Computed values

1. tetragonal NiV8 (I4/mmm), neutral vanadium vacancy (8-fold site), supercell of 27 atoms, under vanadium-rich conditions: r²SCAN defect formation energy 2.91 eV